At the r2SCAN level, LiMgInF6 in P42nm, tetragonal shows a ΔE(VB1–VB2) of 0.06 eV.